Calculated properties

compound	space group	functional	closest Dy–I contact distance [angstrom]	closest In–I contact distance [angstrom]	closest Tl–I contact distance [angstrom]
Tl$_2$DyInI$_6$ (thallium dysprosium indium iodide)	R3	r²SCAN+rVV10	3.01	3.34	3.46